Calculated properties

## AlInScN₃ (P3m1)
DFT (LDA) results
calculated widest gap near the Fermi level: 0.896 eV
calculated gap between filled and empty levels: 0.896 eV

## GaAlIn₂P₂As₂ (Fmm2), lead on the aluminum site, 1 of 4 replaced
AM05 results
remark: doubtful: it includes the strain energy of another functional's geometry
substitution energy: 1.8 eV

## In2Ga2Se3Te, As substituting for Se (site 3 of 3) in a sheet, 8.33% As
DFT-PBE results
remark: doubtful
work function: 5.2 eV

## Zn₃SeTe₂ (P3m1), neutral oxygen at an interstitial site, 36-atom host supercell, chemical potentials taken from the elemental phases
MACE-MPA-0 (machine-learned potential) results
defect formation energy: -0.4 eV